Within GGA-PBEsol, TaNb3As2Sb2 [Cm] is found to have a mean distance from the Sb site to its 6 nearest neighbours of 2.753 Å.
Within GGA-PBEsol, SbSn₂ [P2, no. 3] is found to have a mean distance from the Sb site to its 6 nearest neighbours of 3.096 Å.
Na2LiSb3S6 [P2/m] was studied in GGA-PBE, where its mean distance from the Sb site to its 6 nearest neighbours equals 2.770 Å.
Within GGA-PBEsol, GaInSb₃Y [C2/m, no. 12] is found to have a mean distance from the Sb site to its 6 nearest neighbours of 3.059 Å.